DFT results

According to r2SCAN on HSE06 geometries, a defect pair of an O vacancy and N incorporated on the O sublattice in zircon (ZrSiO4) (charge +2, spin 1/2, about Cs symmetry, nucleus: O with 1 Si at 1.63 Å and 2 Zr at 2.15 to 2.21 Å, 2.97 Å from the atom with the most spin, mean of 2 alike) (remark: the sign means little, as η is near 1) has a ¹⁷O quadrupolar coupling constant CQ of -2.43 MHz.